Simulation summary

| Compound | Space group | Case | Theory | Remark | Result |
|---|---|---|---|---|---|
| PF3 adsorbed on Rh(211) | - | 1.07 nm² cell | rev-vdW-DF2 | a forced packing, past saturation | E_ads per adsorbate at 7.5 nm⁻² (average, negative = bound) -1.06 eV |
| gaseous CuCl(NH3) | - | - | PBE0-D3(BJ) | - | μ 8.77 D; E_HOMO -6.65 eV; calculated energy difference between the LUMO and the HOMO 5.34 eV; ZPE 105.1 kJ mol⁻¹; S° at T = 298 K 292 J/(mol K); wavenumber of the strongest IR-active mode in the harmonic approximation 1233 cm⁻¹ |
| CuAl | #12 | (310) surface plane, outer planes as cut: Al/Cu/Al/Cu at depths of 0.0/0.3/0.7/0.9 Å, axes: 12.1 × 4.1 × 6.9 Å | RPBE//rev-vdW-DF2 | not checked against measurements | γ_surf (at mid-range chemical potentials) 1.29 J m⁻² |
| a-In–Ga–Zn–O with cation ratio In:Ga:Zn = 3:1:1 | - | O atom (bonded to 2 In and 1 Ga at 1.82 to 2.13 Å), defect-free, quenched sample 4 | HSE06 on r2SCAN geometries | such values missed their lab check; a learned potential made the glass | NQCC C_Q for ¹⁷O 5.36 MHz |
| Br2 on the 2×1 reconstructed Si(100) surface terminated by one Cl per dimer atom | - | coverage 0.85 per nm², intact | HSE06-D3//r2SCAN+rVV10 | not checked against measurements | adsorption energy (negative if bound) -0.25 eV |
| gas-phase reaction Ag(hfac)(OH2) → Ag(hfac) + H2O | - | hfac: hexafluoroacetylacetonato | r2SCAN-D4//PBE0-D3(BJ) | not checked against measurements | bond dissociation enthalpy, ΔH_298 67.9 kJ mol⁻¹ |
| native oxide of tungsten, modeled as amorphous WO3 with 4.1 OH per nm² | - | reaction BuPO3H2 → PC4H11O3(H)* (in which the surface's O-H bond parts, with what it took from the surface in brackets; BuPO3H2 = butylphosphonic acid), 1.46 nm² cell | HSE06-D3(BJ)//r2SCAN+rVV10 | not checked against measurements; one patch of a glass that a learned potential made | reaction energy from the separated reactants to the adsorbed products -1.71 eV |
| second intermediate in the aqueous cleavage of the Si-N bond of Si(OSiH3)3-NHSiH3 (a cluster model of silicon oxynitride) by water | - | 3 further explicit waters, in pure water, associative path; at this point: adduct | B3LYP-D4/C-PCM | - | Si(central)–N(leaving) bond length 1.775 Å |
| bare (111) face of copper | - | reaction OctSH → C8H17S* + H* (by S-H scission; OctSH = 1-octanethiol), 1.48 nm² cell, gas at 10 Pa | transition-state theory on rev-vdW-DF2//r2SCAN+rVV10 | this method missed its lab check on sticking probabilities | Arrhenius parameter E_a for the rate constant from the adsorbed state at 250 °C 0.44 eV; base-10 logarithm of the unimolecular rate constant from the adsorbed state in s⁻¹ at 250 °C 9.2; log10 of the rate constant of the reverse reaction in s⁻¹ at 250 °C 4.4; log10 of the reactive uptake coefficient at 250 °C 0.0 |
| wurtzite AlN | - | N-site vacancy, net spin 0 μB at charge +1 and 1 μB at charge 0 | DD-r2SCAN | - | ΔQ (+1/0) 1.76 amu^½ Å; maximum ionic displacement between the +1 and 0 charge states 0.14 Å |
| clean NiAl(110) | - | N atom (bonded to 2 H and C, and to Al of the surface) of intact adsorbed aniline, coverage 1.08 per nm² | r2SCAN on r2SCAN+rVV10 geometries | - | ground-state partial charge on N from Bader analysis -1.39 e; Bader charge on core-ionised N, counting the hole's positive charge -1.40 e; adsorbate Bader electron gain in the core-hole state (overstates charge transfer) 0.38 |
| atomic C adsorbed on Co/Si-terminated CoSi(100) precovered with 12.8 Si per nm² | - | 1.17 nm² cell | RPBE//rev-vdW-DF2 | the same calculation in rev-vdW-DF2 missed its lab check on clean surfaces; the surface itself rearranges | formation energy (reference species: CH4(g), H2(g)) 2.46 eV; coverage-induced change in adsorption energy from the clean surface (positive if weaker) -0.63 eV |
| amorphous Ga-Zn oxide (Ga:Zn = 1:1) | - | O atom (bonded to 1 Ga and 3 Zn; 2.98 Å from the defect) at an O vacancy holding one H (charge +1; as H on metal; the missing O was bonded to 3 Ga; nearest metals Ga at 1.7 Å, Ga at 2.0 Å, Ga at 2.7 Å, Zn at 3.2 Å and Zn at 3.2 Å) | r²SCAN | not checked against measurements; a learned potential made the glass; without the cell's charged background, about 0.2 eV higher per unit of positive charge; with the core hole its sign may differ | O 1s BE shift (initial state only) vs. mean O BE of the defect-free film -0.14 eV; initial-state ΔBE(O 1s) vs. the same atom without the defect -0.03 eV |
| O vacancy close to the interface between SiO2 and the underlying Si3N4 | - | 5.2 Å into the amorphous SiO2 from interface 2, at a site bonded to 2 Si | HSE06 | one site in one model; this method missed its lab check | isotropic Si-29 hyperfine coupling constant of the atom with the largest spin density, charge state +1 -1102.0 MHz |
| interstitial H in amorphous Ga-Zn oxide (Ga:Zn = 1:5) | - | mean over sites, Fermi level at the conduction band minimum, against ½H2 | HSE06 | a learned potential made the glass; not checked against measurements | formation energy at charge +1 -0.48 eV; formation energy E_form at net charge -1, using only hydride-type structures at net charge -1 0.55 eV |
| gaseous ZrClBr2 | - | name: dibromochlorozirconium | ωB97M-V//ωB97X-D3(BJ) | a ground state's spin is unsure | ΔE_relax (anion, neutral geometry → anion geometry) -0.12 eV |
| bare Ir(111) | - | ordered monolayer of the phosphonic acid C12H27O3P (R-PO(OH)2 → RPO3H* + ½ H2, R = dodecyl), 5.24 molecules per nm², 1 per cell | rev-vdW-DF2 | not checked against measurements; a thicker slab probably binds a little more strongly | per-molecule reaction energy ΔE_r (from the uncoated surface and gaseous reactant, ΔE_r < 0 favorable) -2.12 eV; monolayer formation energy per unit area from the uncoated surface and the gas (negative if favourable) -11.1 eV/nm² |
| ionization of the monoanion [TaF2(OH)4]⁻ to the dianion [TaOF2(OH)3]²⁻ and H⁺ in aqueous media | - | - | LC-ωPBE-D3(BJ)/SMD//B3LYP-D4 with no outer waters and a literature proton hydration energy | the same calculation in ωB97M-V/SMD missed its lab check; the method's mean absolute error on like measurements is 4.1 log units | acid dissociation constant (pKa) at 25 °C 12.9 |
| Pca2_1 Hf0.5Zr0.5O2 (101) slab in vacuum (8 cation layers) | - | polar axis c, Hf and Zr in alternate planes, at -3% biaxial strain, with 1 × (OH⁻ added on the positive face and H⁺ added on the negative face) per 35 Å² cell | r2SCAN+rVV10 | not checked against measurements; sensitive to the arrangement of H; the k-mesh can miss a band edge | electron affinity χ of the positively poled surface, referenced to the bulk conduction band minimum 1.79 eV; EA (bulk band edge, negative polar face) 1.79 eV |
| a-In-Ga-O (cation ratio In:Ga = 1:1) | - | Ga atom (bonded to 4 O; 3.12 Å from the defect) at an O vacancy holding two H (charge 0; as two H on metals; the missing O was bonded to 2 In and 1 Ga; nearest metals Ga at 1.9 Å, In at 2.1 Å, In at 2.2 Å, Ga at 3.6 Å and In at 3.7 Å) | LAK on r2SCAN geometries | such values missed their lab check; a learned potential made the glass | ⁷¹Ga C_Q -5.7 MHz |
| bond scission in Ta(NH)Br2* to give TaBr2* and NH* on the N-terminated ε-TaN(10-11) slab | - | - | r2SCAN+rVV10//rev-vdW-DF2 | the same calculation in rev-vdW-DF2 missed its lab check; the saddle has no imaginary mode on a rigid slab | energy barrier for the surface reaction from the adsorbed initial state 1.13 eV |
| LiNbO3 | #161 | LiNbO3-type structure, in hydrostatic tension | r²SCAN | - | minimum Christoffel stiffness over all directions and polarisations (4% mean linear strain) -1.1 GPa |
| gas-phase electron-impact dissociative ionization AlH(OH) + e⁻ → OH⁺ + AlH + 2e⁻ | - | - | PBE0-D3(BJ)//ωB97X-D3(BJ) | not checked against measurements | thermochemical onset at 0 K 16.99 eV |
| the reaction MoHCp2* → MoCp2* + H* on Mo(321) | - | - | rev-vdW-DF2 | - | Mo-H bond length in the transition state (breaking bond) 2.43 Å; rigid-slab imaginary frequency at the first-order saddle point, given as a positive number 187 cm⁻¹; Q_ads^TS (Bader, net) -1.92 e; ZPE correction to the forward barrier -0.04 eV |